Calculated properties

[PBEsol (partly with r2SCAN force constants) + T-matrix and Boltzmann transport] C (space group Fd-3m), interstitial B, neutral, 1 unpaired electron (remark: the same calculation in r2SCAN missed its lab check; leaves out scattering by the defect's spin or reorientation; from a small supercell, whose images affect the defect strongly): lattice thermal conductivity at 300 K (1e17 defects/cm³) = 2300 W/(m K), lattice thermal conductivity at 300 K (1e18 defects/cm³) = 2170 W/(m K), lattice thermal conductivity at 300 K (1e19 defects/cm³) = 1540 W/(m K), lattice thermal conductivity at 300 K (1e20 defects/cm³) = 636 W/(m K), lattice thermal conductivity at 300 K (1e21 defects/cm³) = 220 W/(m K)
[r2SCAN + T-matrix and Boltzmann transport] w-indium nitride, Sn incorporated on the In sublattice (Sn_In), charge state +1, free-carrier scattering neglected, defect concentration 1 × 10²⁰ cm⁻³, directionally averaged (remark: this method missed its lab check on dopants that give free carriers; the defect's scattering is probably a little low): lattice thermal conductivity at 300 K (free paths limited by boundaries to 20 nm) = 11.8 W/(m K), lattice thermal conductivity at 300 K (free paths limited by boundaries to 100 nm) = 31.1 W/(m K), lattice thermal conductivity at 300 K (free paths limited by boundaries to 1000 nm) = 65.8 W/(m K)
[PBEsol (partly with r2SCAN force constants) + T-matrix and Boltzmann transport] wurtzite gallium nitride, interstitial Ni (Ni_i), 1 × 10^20 defects per cm^3, each with charge +2 and 2 unpaired electrons, no phonon scattering by free carriers (remark: the same calculation in r2SCAN missed its lab check on dopants that give free carriers; the defect's scattering is probably a little low; leaves out scattering by the defect's spin or reorientation): lattice thermal conductivity at 300 K (perpendicular to c) = 108 W/(m K), lattice thermal conductivity at 300 K (along c) = 99.1 W/(m K)
[r2SCAN + T-matrix and Boltzmann transport] wurtzite beryllium oxide (space group P63mc, No. 186), interstitial Li (Li_i), q = +1, without phonon-carrier scattering, orientational average (remark: this method missed its lab check on dopants that give free carriers; the defect's scattering is probably a little low): lattice thermal conductivity at 300 K (1e17 defects/cm³) = 353 W/(m K), lattice thermal conductivity at 300 K (1e18 defects/cm³) = 351 W/(m K), lattice thermal conductivity at 300 K (1e19 defects/cm³) = 328 W/(m K), lattice thermal conductivity at 300 K (1e20 defects/cm³) = 233 W/(m K), lattice thermal conductivity at 300 K (1e21 defects/cm³) = 124 W/(m K)
[r2SCAN + T-matrix and Boltzmann transport] zinc blende silicon carbide, Ga incorporated on the C sublattice (Ga_C), 1 × 10^20 defects per cm^3, each with charge +2 and 3 unpaired electrons, no phonon scattering by free carriers (remark: this method missed its lab check on dopants that give free carriers; the defect's scattering is probably a little low; leaves out scattering by the defect's spin or reorientation; may not be converged in the phonon mesh): lattice thermal conductivity at 300 K (with only the defect's force-constant change) = 273 W/(m K)
[r2SCAN + T-matrix and Boltzmann transport] diamond cubic silicon (space group Fd-3m, No. 227), interstitial F (F_i), 1E20 defects/cc, defect charge -1, free-carrier scattering off (remark: this method missed its lab check on dopants that give free carriers): lattice thermal conductivity at 300 K (free paths limited by boundaries to 20 nm) = 14.4 W/(m K), lattice thermal conductivity at 300 K (free paths limited by boundaries to 100 nm) = 29.0 W/(m K), lattice thermal conductivity at 300 K (free paths limited by boundaries to 1000 nm) = 50.9 W/(m K)
[HSE06 (partly with r2SCAN force constants) + T-matrix and Boltzmann transport] zinc blende GeSi, W incorporated on the Si sublattice (W_Si), chemically ordered model, uncharged defects at 1E20/cm³, 2 unpaired e⁻ per defect (remark: the same calculation in r2SCAN missed its lab check; leaves out scattering by the defect's spin or reorientation; from a small supercell, whose images affect the defect strongly; the real, disordered material conducts heat much less well): lattice thermal conductivity at 300 K (free paths limited by boundaries to 20 nm) = 7.53 W/(m K), lattice thermal conductivity at 300 K (free paths limited by boundaries to 100 nm) = 14.2 W/(m K), lattice thermal conductivity at 300 K (free paths limited by boundaries to 1000 nm) = 22.0 W/(m K)
[HSE06 (partly with r2SCAN force constants) + T-matrix and Boltzmann transport] w-aluminum nitride, O incorporated on the N sublattice (O_N), off-centre O configuration, q = -1, n_def = 1 × 10^20 cm^-3, phonon–electron scattering omitted (remark: the same calculation in r2SCAN missed its lab check on dopants that give free carriers; the defect's scattering is probably a little low): lattice thermal conductivity at 300 K (perpendicular to c) = 112 W/(m K), lattice thermal conductivity at 300 K (along c) = 121 W/(m K)